binary-encounter-Bethe (BEB) theory on G0W0 levels//ωB97X-D3(BJ) predicts that gaseous InH2(OSiMe3) (name: dihydrido(trimethylsiloxo)indium) (remark: not checked against measurements) has a total electron-impact ionization cross section at 100 eV of 19.4 Å², a total electron-impact ionization cross section at 200 eV of 15.5 Å², a total electron-impact ionization cross section at 500 eV of 9.18 Å² and a total electron-impact ionization cross section at 1000 eV of 5.60 Å². r2SCAN+rVV10 predicts that a gain peak (mostly the symmetric Sn-H stretch of SnH2 bonded to Ge) in the infrared difference spectrum (after less before, reacting groups only, field normal to the surface, 20 cm-1 line width) of the step SnH4(g) → SnH3* + H* (at neighbouring atoms of two dimers in one row (bare Si and bare Ge)) on clean Si(001)-2×1 (2.4 nm² cell) (remark: not checked against measurements; the product may have lower forms) has an infrared intensity gained (per cell, as that of one line of the same height) of 63 km/mol. r2SCAN meta-GGA gives an O atom (bonded to 2 In and 2 Ga; to 1 In and 2 Ga without the defect; 3.45 Å from the defect) at an O vacancy (charge +2; the missing O was bonded to 1 In and 2 Ga; nearest metals Ga at 2.6 Å, In at 2.6 Å, Ga at 2.8 Å, Ga at 3.0 Å and Ga at 3.2 Å) in amorphous 1:4:1 indium-gallium-zinc oxide (remark: such values missed their lab check; a learned potential made the glass) a quadrupole coupling C_Q of ¹⁷O of -2.43 MHz and a field-gradient asymmetry η of 0.57. transition-state theory on r2SCAN+rVV10 gives the reaction O-H* + GeCl4 + H2O → O-GeCl3* + HCl + H2O (first ligand exchange) on α-cristobalite SiO2(101) with 4.9 single silanols per nm² (1.63 nm² cell) (remark: this method missed its lab check on barriers; a higher saddle may lie on the way; a lower path may exist; the products lie above the transition state) a log10 of the rate constant of crossing the barrier in s⁻¹ (from the adsorbed state, 100 °C) of 4.3, a log10 of the rate constant of crossing the barrier in s⁻¹ (from the adsorbed state, 200 °C) of 5.7, a log10 of the rate constant of crossing the barrier in s⁻¹ (from the adsorbed state, 300 °C) of 6.7 and a log10 of the rate constant of crossing the barrier in s⁻¹ (from the adsorbed state, 400 °C) of 7.4. DFT (PBEsol) gives an isolated Mn adatom at the B-type step (triangular microfacet) on Pt(111) (remark: the same calculation in r2SCAN+rVV10 missed its lab check on barriers) a hopping barrier on the upper terrace of 0.174 eV, a hopping barrier along the step's foot of 0.339 eV, a barrier for descending the step by a hop, from its upper edge of 0.500 eV, a Ehrlich-Schwoebel barrier by a hop (descent saddle less terrace saddle) of 0.386 eV, a barrier for descending the step by exchange, from its upper edge of 0.588 eV and a Ehrlich-Schwoebel barrier by exchange (descent saddle less terrace saddle) of 0.474 eV. DD-PBE0 on HSE06 geometries predicts that the (Si(In)–V(In)) defect complex in zinc-blende InP (charge -1, spin 1/2, about C1 symmetry, nucleus: In with 4 P at 2.54 to 2.57 Å, 2.55 Å from the atom with the most spin) (remark: the isotropic part lacks core polarization) has an isotropic ¹¹⁵In hyperfine coupling a of -85.0 MHz and an axial ¹¹⁵In hyperfine coupling b (A∥ = a + 2b) of 2.91 MHz. HSE06 hybrid DFT predicts that Co on Zn's site in MgZnO2 in Pmc21 (an ordered alloy) has a distance from the Co atom to its nearest neighbour, O (charge +1) of 1.86 Å, a displacement of the Co atom from the lattice site (charge +1) of 0.03 Å, a distance from the Co atom to its nearest neighbour, O (charge 0) of 1.98 Å and a displacement of the Co atom from the lattice site (charge 0) of 0.01 Å. PBEsol with spin–orbit coupling + Landauer transport gives H solute at the Σ9 (114)[1-10] STGB in bcc W (interstitial solute, areal density 1.17 nm⁻²) (remark: the same calculation in r2SCAN missed its lab check on pure metals' clean boundaries; may not be converged) a specific resistance added to the clean boundary's of -0.030 fΩ m², a specific resistance of 1.57 fΩ m², a mean electron reflection probability of 55.9 % and a Landauer conductance per area of 0.3556 ×10¹⁵ S/m². harmonic transition-state theory on optB88-vdW//rev-vdW-DF2 predicts that the reaction Si2H6* → 2 SiH3* on Si-terminated NbSi2(10-12) precovered with 6.5 Br per nm² (1.53 nm² cell) (remark: the same calculation in rev-vdW-DF2 missed its lab check on clean surfaces' barriers; the surface itself rearranges; an adsorbed state may be short-lived; the layer rearranges into a higher form than its reference, and a lower one may exist; only an estimate, as no saddle converged) has a log10 of the forward rate constant in s⁻¹ (200 °C) of -8.3, a log10 of the forward rate constant in s⁻¹ (300 °C) of -5.1 and a log10 of the forward rate constant in s⁻¹ (400 °C) of -2.8. rev-vdW-DF2 predicts that Rh(CO)2 on Al/Rh-terminated RhAl(110) in the presence of preadsorbed Al(CH3) (5.9 × 10¹⁴ cm⁻²) (surface cell area 1.01 nm²) (remark: this method missed its lab check on clean surfaces) has a formation energy (against Rh(s), CH4(g), H2O(g) and H2(g)) of 2.18 eV and a change in adsorption energy from the clean surface (positive if weaker) of -0.05 eV. RPBE ΔSCF on r2SCAN+rVV10 geometries predicts that a C atom (in C8H20N2Si; bonded to 2 H, N and C; one of 4 alike) of reacted SiH2(NEt2)2 (split into C8H20N2Si (on Ir) and 2 × H (on Ir)) on bare Ir(111) (coverage 0.63 per nm²) (remark: not checked against measurements; other products may be lower; a charge-transfer final state, so the main line may lie higher) has a core-level C 1s binding-energy shift (relative to C bonded to 2 H, N and C in gaseous SiH2(NEt2)2, after adding the adsorbate-free surface's work function) of 0.12 eV. B3LYP-D4/C-PCM predicts that the transition state in the aqueous cleavage of the Si-H bond of SiH2(GeH3)-H (a cluster model of SiGe) by water (helped by H3PO4) (3 further explicit waters, etchant at 1 mol/L, direct path with no adduct; at this point: Si-O forms, Si-H breaks and 4 H transfers) has a Si-H distance (bond to the leaving group) of 1.737 Å, a magnitude of the imaginary frequency of 738 cm-1, a Si-O distance (forming bond) of 1.951 Å and an angle between the forming bond and the bond to the leaving group of 174 degrees.